Simulation summary

1. bare (0001) β-Si<sub>3</sub>N<sub>4</sub>, surface Si atom (bonded to 3 N, and to Br of the adsorbate; 0.3 Å below the adsorbate-free surface's top heavy atom) beside intact adsorbed HBr, surface coverage 0.67 nm⁻²: r2SCAN ΔSCF on r2SCAN+rVV10 geometries (remark: its lab check passed, but had no case like this; the surface is metastable, as it has a lower form; at best metastable, as a reacted form is lower) Si 2p3/2 core-electron binding energy (CEBE) from the adsorbate-free substrate's vacuum level on a scale anchored to one measured line 107.18 eV, Si 2p3/2 binding energy shift relative to the substrate peak 0.37 eV, initial-state Si 2p3/2 chemical shift referenced to the substrate signal 0.45 eV, final-state term of ΔE<sub>B</sub>(Si 2p3/2) relative to the substrate peak -0.08 eV